{"formula": "YbCuAl", "sg": "P-62m", "xc": "r2SCAN meta-GGA", "plasma energy (a) [eV]": 3.2, "plasma energy (c) [eV]": 4.2}
{"formula": "Sn₃Zr₅N", "sg": "P6₃/mcm, hexagonal", "xc": "PBEsol + SOC", "plasma energy [eV]": 2.5, "root mean square Fermi speed [×10⁶ m/s]": 0.29, "states of both spins at Fermi level [per eV per atom]": 0.52, "electron phonon coupling lambda": 0.36, "transport electron phonon coupling": 0.38, "phonon energy below which half of the transport coupling lies [meV]": 15}